{"compound": "N(CH₃)₂* release from Mo((CH₃)₃CN)2(N(CH₃)₂)2* to form Mo((CH₃)₃CN)2(N(CH₃)₂)* on Mo(110) bearing a coadsorbed B layer of 24.0 atoms per nm²", "system": "1.75 nm² surface supercell", "method": "harmonic transition-state theory on rev-vdW-DF2", "remark": "this method missed its lab check on clean surfaces' barriers; the search may have missed a lower arrangement of the layer; may be too fast, as any rise to the separated fragments isn't counted", "200 °C forward rate constant, log10(k/s⁻¹)": 10.0, "300 °C forward rate constant, log10(k/s⁻¹)": 10.6, "400 °C forward rate constant, log10(k/s⁻¹)": 11.0}
{"compound": "gaseous Sn(NH2)4", "system": "name: tetraamidotin", "method": "binary-encounter-Bethe (BEB) theory on G0W0 levels//ωB97X-D3(BJ)", "remark": "not checked against measurements", "total electron impact ionisation cross-section at 10 eV [Å²]": 0.147, "total electron impact ionisation cross-section at 12 eV [Å²]": 0.996, "total electron impact ionisation cross-section at 15 eV [Å²]": 2.74, "total electron impact ionisation cross-section at 20 eV [Å²]": 6.03, "total electron impact ionisation cross-section at 30 eV [Å²]": 10.7, "total electron impact ionisation cross-section at 50 eV [Å²]": 14.5}
{"compound": "antiferrodistortive SrTiO₃", "system": "V_O–Al_Ti center, charge +2, spin 1/2, on the O site with 4 Sr and 2 Ti at a mean 2.49 Å, about C1 symmetry, nucleus: Sr with 11 O at 2.64 to 2.80 Å, 2.67 Å from the atom with the most spin", "method": "PBEsol on HSE06 geometries", "remark": "some of the distortion may be the host's own", "nuclear quadrupole coupling constant of ⁸⁷Sr [MHz]": -23.4, "atomic spin population (Voronoi partitioning) [electrons]": -0.003}
{"compound": "amorphous Ga-Zn-O with Ga:Zn = 1:2", "system": "Zn atom (bonded to 4 O; 3.32 Å from the defect) at an O vacancy holding one H (charge -1; as H on metal; the missing O was bonded to 3 Ga; nearest metals Ga at 1.5 Å, Ga at 1.9 Å, Ga at 2.0 Å, Zn at 2.5 Å and Zn at 3.4 Å)", "method": "LAK on r2SCAN geometries", "remark": "such values missed their lab check; a learned potential made the glass; it may ionize in a larger cell; metals trap two of the electrons, and in HSE06 such forms are almost never as stable as charge +1", "zinc-67 quadrupolar coupling C_Q [MHz]": 17.8}
{"compound": "amorphous phase of In-Ga-Zn-O with 1:3:6 cation stoichiometry", "system": "Ga atom (with a share of the trapped electrons; neighbours O at 1.89, 1.93 and 1.95 Å; nearest metal Zn at 2.55 Å; 2.29 Å from the defect) at interstitial H (charge -1; as a hydroxyl; nearest metals Ga at 2.3 Å, Zn at 2.3 Å, Zn at 2.6 Å, Zn at 2.7 Å and Zn at 2.8 Å)", "method": "DFT-r2SCAN", "remark": "not checked against measurements; a learned potential made the glass; metals trap two of the electrons, and in HSE06 such forms are almost never as stable as charge +1; without the cell's charged background, about 0.2 eV higher per unit of positive charge; with the core hole its sign may differ", "Ga 1s XPS binding energy shift (initial-state approximation) referenced to the mean of all Ga sites in the defect-free film [eV]": 0.04, "initial-state Ga 1s core-level binding energy shift relative to the same atom in the defect-free structure [eV]": -0.05}
{"compound": "amorphous phase of In-Ga-Zn-O with 5:1:6 cation stoichiometry", "system": "In atom (bonded to 5 O; 3.86 Å from the defect) at interstitial H (charge +1; as a hydroxyl; nearest metals Zn at 2.4 Å, Ga at 2.6 Å, Zn at 2.6 Å, Zn at 2.7 Å and In at 2.8 Å)", "method": "LAK on r2SCAN geometries", "remark": "such values missed their lab check, which had only other elements; a learned potential made the glass", "¹¹⁵In NMR quadrupolar coupling parameter C_Q [MHz]": -256}
{"compound": "gas-phase dissociative ionization e⁻ + BMe2(NHtBu) → BMe2⁺ + NHtBu + 2 e⁻", "method": "CCSD(T)//ωB97X-D3(BJ)", "remark": "not checked against measurements", "0 K thermochemical threshold energy [eV]": 11.61}
{"compound": "a single Cr adatom on Ti(0001)", "method": "RPBE", "remark": "the same calculation in r2SCAN+rVV10 missed its lab check on metal adatoms", "E_ads (vs. isolated atom, negative = bound) [eV]": -2.713}
{"compound": "TiN(001)/a-Al₂O₃/TiN(001) MIM structure", "system": "Ti atom (bonded to 1 H at 1.92 Å and 5 N at 2.04 to 2.16 Å; bonded to the added H; 1.9 Å into the electrode from the electrode's outer plane) at interstitial H (3.6 Å into the electrode from the electrode's outer plane) in a stack", "method": "PBEsol ΔSCF on r2SCAN geometries", "remark": "atoms' shifts narrowly missed their lab check; one small model of the interface; the stack has a lower, rebuilt form", "EB(Ti 2p, with defect) − EB(Ti 2p, same atom without defect) [eV]": -0.18, "contribution of initial-state effects to the titanium 2p XPS shift compared with the same atom without the defect [eV]": -0.17, "Ti 2p ΔBE, final-state part (with defect minus without, same atom) [eV]": -0.01}
{"compound": "AlCl₃* dissociation to AlCl₂* + Cl* at the (100) surface of rhodium", "method": "r2SCAN+rVV10//rev-vdW-DF2", "remark": "this method puts whole depositions too far uphill", "reaction energy at infinite separation of the adsorbed species [eV]": -0.52}
{"compound": "HCl-modified AlN(0001) (4.0 HCl adsorbed per nm², top Al initially 75% OH-capped and 25% H₂O-capped)", "system": "surface unit cell of 1.00 nm²", "method": "HSE06//r2SCAN+rVV10", "remark": "a rebuilt layer, which a real surface needn't reach; the polar slab has an unscreened field; the starting surface has a lower form", "valence band maximum of the slab's upper half relative to vacuum [eV]": -7.65}
{"compound": "α-AlF₃(011̄2) with an added AlF₃ monomer", "system": "reaction Al* + 3 F* + 2 THF(g) → AlF3(THF)2(g) at the added Al atom (originally bonded to 5 F), surface unit cell of 1.92 nm²", "method": "HSE06-D3(BJ)//r2SCAN+rVV10", "remark": "not checked against measurements", "ΔE_overall per atom removed [eV]": 0.84}